Q: What does r2SCAN meta-GGA give for Nb4AlC2 (Cmcm)?
A: The heat of formation is -0.6 eV atom⁻¹.

Q: What does HSE06 hybrid DFT give for La2Si2O7 (C2/c)?
A: The net magnetization is 0.0 μB/atom.

Q: What does r2SCAN meta-GGA give for GaRhMn (P3m1)?
A: The average volume per atom is 14 Å³/atom.

Q: What does r²SCAN+U give for O'3-NiNaO₂ (C2/m)?
A: The G is 81 GPa and the Young modulus is 199 GPa.

Q: What does r²SCAN+U give for Cu8W3MoTc4O24 (R-3)?
A: The bulk modulus B is 226 GPa.

Q: What does r²SCAN+rVV10 give for Y₂CaPo₄ (P2/c)?
A: The heat of formation is -1.4 eV atom⁻¹.

Task: estimate the r2SCAN meta-GGA result for CdNa₂SiO₄ (I-42m).
Answer: G 31 GPa and Young modulus 82 GPa

Q: What does r2SCAN meta-GGA give for Pt₉Li₄H₂₇ (P-3m1)?
A: The net magnetization is 0.0 μB/atom.

Task: estimate the r2SCAN meta-GGA result for Co₃O₂F₄ (P4₂/mnm).
Answer: largest atom-resolved magnetic moment 2.81 μ_B, saturation magnetisation μ_0M_s 0.00 T and FM stabilisation energy against the most favourable competing order -92.4 meV per magnetic atom

Task: estimate the r2SCAN meta-GGA result for AgGa2ZrO6 (P2/c).
Answer: heat of formation -2.1 eV atom⁻¹

Q: What does r2SCAN meta-GGA give for AlAuMn₂ (Fm-3m)?
A: The net magnetization is 0.0 μB/atom.

Q: What does r²SCAN+rVV10 give for Na2BiIO6 (R-3)?
A: The mass per unit volume is 6.03 g/cm3 and the E_coh is 3.52 eV atom⁻¹.

Task: estimate the r2SCAN meta-GGA result for SnMn₃Ti₃Ge₂ (P-62m).
Answer: average volume per atom 16 Å³/atom

Task: estimate the r²SCAN+U+rVV10 result for TiCO₃ (P-1).
Answer: mass per unit volume 3.19 g/cm3, decomposition energy (negative if stable) 54 meV/atom and N(E_F) 0.00 per eV per atom

Q: What does r2SCAN meta-GGA give for Mn₄N₃ (C2/c)?
A: The net magnetization is 0.0 μB/atom.

Task: estimate the r²SCAN+rVV10 result for a (20-1)-oriented CoCrTi₂As₂ surface (P2₁/m).
Answer: work function Φ 3.7 eV

Task: estimate the r2SCAN meta-GGA result for CoFe₂Si (P4/nmm).
Answer: average volume per atom 11 Å³/atom

Q: What does r²SCAN+D4 give for BiHgLi (Pnma)?
A: The bulk modulus B is 29 GPa.

Task: estimate the r2SCAN meta-GGA result for GdCu3O3 (Im-3).
Answer: heat of formation -1.6 eV atom⁻¹

Task: estimate the r²SCAN+rVV10 result for Ga₃RhP₂ (Cmc2₁).
Answer: mass per unit volume 6.31 g/cm3, decomposition energy (negative if stable) 268 meV/atom, E_coh 3.99 eV atom⁻¹ and N(E_F) 0.09 per eV per atom

Task: estimate the PBEsol+DMFT at 600 K, paramagnetic result for Zr₄CrO₈ (P2₁2₁2) (double counting: following, bands: pbesol, kelvin: 600).
Answer: charge gap of the paramagnetic DMFT solution 0.0 eV, largest long-lived local moment of the paramagnet along a single axis from dynamical mean-field theory 3.74 μ_B and maximum DMFT instantaneous local moment √⟨m_z²⟩ 3.94 μ_B

Task: estimate the r2SCAN meta-GGA result for Ir₅Os₂Ru₃Re₂ (Amm2).
Answer: G 223 GPa and Young modulus 562 GPa

Task: estimate the r2SCAN meta-GGA result for ScMnN₂ (I4₁/amd).
Answer: largest atom-resolved magnetic moment 3.18 μ_B, saturation magnetisation μ_0M_s 0.00 T and FM stabilisation energy against the most favourable competing order -122 meV per magnetic atom

Task: estimate the r²SCAN+rVV10 result for AlGeSiTe (P-3m1).
Answer: heat of formation -0.2 eV atom⁻¹

Task: estimate the G₀W₀@r²SCAN, with spin-orbit coupling where it matters, averaged at 300 K, over all directions result for GeSe (Pmn21) (start: r²SCAN, carriers: electrons).
Answer: G0W0 avg. electron mass m* 0.25 m_e

Task: estimate the r2SCAN meta-GGA result for Ga₄Co₂Mn (P4/mmm).
Answer: average volume per atom 14 Å³/atom

Task: estimate the r²SCAN+rVV10 result for Sr₄GeTe₂ (I-42d).
Answer: heat of formation -1.4 eV atom⁻¹

Task: estimate the HSE06 hybrid DFT result for NaSbF6 (Ia-3).
Answer: calculated minimum vertical gap between the valence and conduction bands 7.56 eV

Task: estimate the r2SCAN meta-GGA result for CrAu7Bi (R3m) (remark: the magnetic order is undecided).
Answer: largest atom-resolved magnetic moment 3.92 μ_B, saturation magnetisation μ_0M_s 0.31 T, absolute spin polarisation at the Fermi level 7 % and FM stabilisation energy against the most favourable competing order 0.0 meV per magnetic atom

Q: What does r²SCAN+U give for Mo2O3 (P63/mcm)?
A: The mass per unit volume is 6.45 g/cm3.

Q: What does r2SCAN meta-GGA give for WRe4C2N (P-6m2)?
A: The bulk modulus B is 417 GPa.

Q: What does r²SCAN+rVV10 give for InSc₃Se₄ (Pm)?
A: The mass per unit volume is 4.88 g/cm3, the decomposition energy (negative if stable) is 92 meV/atom, the E_coh is 4.90 eV atom⁻¹ and the N(E_F) is 0.24 per eV per atom.